{"compound": "Te₂SO₇", "space_group": "Pmn2₁", "system": "electron carriers", "method": "HSE06+SOC", "thermopower at 900 K for a doping level of 1e+18 cm⁻³ [μV/K]": -775, "thermopower at 900 K for a doping level of 1e+19 cm⁻³ [μV/K]": -576, "thermopower at 900 K for a doping level of 1e+20 cm⁻³ [μV/K]": -378, "thermopower at 900 K for a doping level of 1e+21 cm⁻³ [μV/K]": -182}
{"compound": "Sc₃NiSi₃", "space_group": "C2/m", "method": "DFT-r2SCAN", "F_vib(50 K) [meV atom⁻¹]": 45, "F_vib(100 K) [meV atom⁻¹]": 44, "F_vib(200 K) [meV atom⁻¹]": 33, "F_vib(298 K) [meV atom⁻¹]": 12, "F_vib(600 K) [meV atom⁻¹]": -92, "F_vib(1000 K) [meV atom⁻¹]": -288}